Simulation summary

Formula  Space group  Method  Result
Sr3GaN3  P63/m  the study of doping limits (r²SCAN+rVV10, against HSE06's band edges)  n-type doping limit (E_CBM − EF) -1.361 eV; p-type doping limit above the VBM 0.83 eV
Ge3As2Te6  R-3m  the study of doping limits (r²SCAN+rVV10, against HSE06's band edges)  n-type doping limit (E_CBM − EF) 0.66 eV; p-type doping limit above the VBM -0.11 eV
RuSi4P4  P1  the study of doping limits (r²SCAN, against HSE06's band edges)  n-type doping limit (E_CBM − EF) -0.17 eV; p-type doping limit above the VBM 0.40 eV
Ca2MgO3  P-3m1  the study of doping limits (r²SCAN, against HSE06's band edges)  n-type doping limit (E_CBM − EF) 0.56 eV; p-type doping limit above the VBM 0.23 eV
La12Sn5S28  P1  the study of doping limits (r²SCAN+rVV10, against HSE06's band edges)  n-type doping limit (E_CBM − EF) 0.42 eV; p-type doping limit above the VBM 1.01 eV
Mg4SiS6  Cc  the study of doping limits (r²SCAN+rVV10, against HSE06's band edges)  n-type doping limit (E_CBM − EF) 0.787 eV
K2GeSe3  P-1  the study of doping limits (r²SCAN+rVV10, against HSE06's band edges)  n-type doping limit (E_CBM − EF) 0.29 eV
MgGa2SnN4  I-42m  the study of doping limits (r²SCAN+rVV10, against HSE06's band edges)  n-type doping limit (E_CBM − EF) 0.24 eV; p-type doping limit above the VBM 1.51 eV
rock-salt CaO  Fm-3m  the study of doping limits (r²SCAN, against HSE06's band edges)  n-type doping limit (E_CBM − EF) -0.31 eV; p-type doping limit above the VBM -0.06 eV
Ba4Bi2O  I4mm  the study of doping limits (r²SCAN, against HSE06's band edges)  n-type doping limit (E_CBM − EF) -0.58 eV; p-type doping limit above the VBM -0.37 eV
BaSrTi2O6  I4mm  the study of doping limits (r²SCAN, against HSE06's band edges)  n-type doping limit (E_CBM − EF) -1.10 eV; p-type doping limit above the VBM 0.97 eV
Bi3O2S3  I4/mmm  the study of doping limits (r²SCAN+rVV10, against HSE06's band edges)  n-type doping limit (E_CBM − EF) 0.07 eV; p-type doping limit above the VBM 0.28 eV
Cs2ZnSnTe4  I-42m  the study of doping limits (r²SCAN+rVV10, against HSE06's band edges)  n-type doping limit (E_CBM − EF) 0.19 eV
In6S7  P2_1/m  the study of doping limits (r²SCAN, against HSE06's band edges)  n-type doping limit (E_CBM − EF) 0.60 eV
Tb2Ti2O5S2  I4/mmm  the study of doping limits (r²SCAN, against HSE06's band edges)  n-type doping limit (E_CBM − EF) -0.80 eV; p-type doping limit above the VBM 0.43 eV; lower of the n-type and p-type doping limits -0.80 eV
ZnAlPS  R3m  the study of doping limits (r²SCAN, against HSE06's band edges)  n-type doping limit (E_CBM − EF) 0.685 eV; p-type doping limit above the VBM 0.73 eV
Ga4PbSb2Te  I-42m  the study of doping limits (r²SCAN, against HSE06's band edges)  n-type doping limit (E_CBM − EF) 0.06 eV; p-type doping limit above the VBM 0.39 eV
ordered Hg0.75Cd0.25Se  I-42m  the study of doping limits (r²SCAN+rVV10, against HSE06's band edges)  n-type doping limit (E_CBM − EF) -0.92 eV
wurtz-stannite AgCd2GaS4  -  the study of doping limits (r²SCAN, against HSE06's band edges)  n-type doping limit (E_CBM − EF) 0.24 eV; p-type doping limit above the VBM 0.70 eV
Y2Si2O7  Fd-3m  the study of doping limits (r²SCAN, against HSE06's band edges)  n-type doping limit (E_CBM − EF) 2.051 eV; p-type doping limit above the VBM 1.50 eV
CaGa2P2  P6_3/mmc  the study of doping limits (r²SCAN, against HSE06's band edges)  n-type doping limit (E_CBM − EF) 0.23 eV; p-type doping limit above the VBM -1.19 eV
stannite-type Cu2ZnSiTe4  -  the study of doping limits (r²SCAN+rVV10, against HSE06's band edges)  n-type doping limit (E_CBM − EF) 0.70 eV; p-type doping limit above the VBM -0.14 eV
Ga2SiTe  I-42d  the study of doping limits (r²SCAN+rVV10, against HSE06's band edges)  n-type doping limit (E_CBM − EF) 0.48 eV; p-type doping limit above the VBM 0.05 eV; max(n-type doping limit below CBM, p-type doping limit above VBM) 0.48 eV
Li2Ga7  Cm  the study of doping limits (r²SCAN, against HSE06's band edges)  n-type doping limit (E_CBM − EF) 0.06 eV; p-type doping limit above the VBM -0.35 eV
Ag2CuAsS4  I-4  the study of doping limits (r²SCAN+rVV10, against HSE06's band edges)  n-type doping limit (E_CBM − EF) 0.63 eV; p-type doping limit above the VBM -0.17 eV
ordered ZnTe0.5Se0.5  R3m  the study of doping limits (r²SCAN+rVV10, against HSE06's band edges)  n-type doping limit (E_CBM − EF) -0.16 eV; p-type doping limit above the VBM -0.70 eV; max(n-type doping limit below CBM, p-type doping limit above VBM) -0.16 eV
Cu2CdSnSe2S2  C2  the study of doping limits (r²SCAN, against HSE06's band edges)  n-type doping limit (E_CBM − EF) 0.153 eV; p-type doping limit above the VBM 0.13 eV
cubic CdTe  -  the study of doping limits (r²SCAN+rVV10, against HSE06's band edges)  n-type doping limit (E_CBM − EF) -0.28 eV; p-type doping limit above the VBM -0.25 eV; max(n-type doping limit below CBM, p-type doping limit above VBM) -0.25 eV
TbCuW2O8  P-1  the study of doping limits (r²SCAN, against HSE06's band edges)  n-type doping limit (E_CBM − EF) 1.61 eV
Ag2GaAlTe4  I-4  the study of doping limits (r²SCAN+rVV10, against HSE06's band edges)  n-type doping limit (E_CBM − EF) 0.776 eV; p-type doping limit above the VBM -0.23 eV
Mg2HgTe3  Cc  the study of doping limits (r²SCAN+rVV10, against HSE06's band edges)  n-type doping limit (E_CBM − EF) 0.30 eV; p-type doping limit above the VBM 0.25 eV
Sb2S3  Pnma  the study of doping limits (r²SCAN+rVV10, against HSE06's band edges)  n-type doping limit (E_CBM − EF) 0.51 eV; p-type doping limit above the VBM 0.28 eV